V-doped Ge (Fd-3m, 6.8×10²⁰ cm⁻³, 1.56 at.% substitutional V), neutral dopants in a periodic supercell, undoped r2SCAN lattice parameters, without SOC, CBM taken at L | TASK on r2SCAN geometries (remark: not checked against measurements) | conduction valley offset ΔEΓ from the band edge (undoped host): -0.077 eV | doping-induced shift of the Γ valley relative to the conduction band edge: 0.032 eV | conduction valley offset ΔEΔ from the band edge at k/kX = 0.81 in the undoped crystal: 0.439 eV | doping-induced shift of the conduction band valley at 0.81 of the way from Γ to X relative to the band edge: -0.016 eV
Cd-substituted GaAlAs2 (P-4m2, 6.25% of Al atoms replaced, dopant density 6.8×10²⁰ cm⁻³), long-range-ordered alloy, regularly spaced neutral dopants, constrained to the pristine r2SCAN cell, no SO coupling | TASK on r2SCAN geometries (remark: not checked against measurements) | conduction valley offset ΔEΓ from the band edge (undoped host): 0.160 eV | doping-induced shift of the Γ valley relative to the conduction band edge: -0.010 eV | EC at 0.94 of ΓM minus E_CBM (undoped host): 0.352 eV | variation with doping of Ec − E_CBM for the valley at 0.94 of the way from Γ to M: 0.031 eV
GaAlAs2 (P-4m2) at a substitutional Be doping level of 1.4×10²¹/cm³ (12.5% of Al positions), long-range-ordered alloy, regularly spaced neutral dopants, constrained to the pristine r2SCAN cell, no SO coupling | r²SCAN (remark: not checked against measurements) | conduction valley offset ΔEΓ from the band edge (undoped host): 0.074 eV | doping-induced shift of the Γ valley relative to the conduction band edge: 0.014 eV | EC at 0.94 of ΓM minus E_CBM (undoped host): 0.303 eV | variation with doping of Ec − E_CBM for the valley at 0.94 of the way from Γ to M: 0.026 eV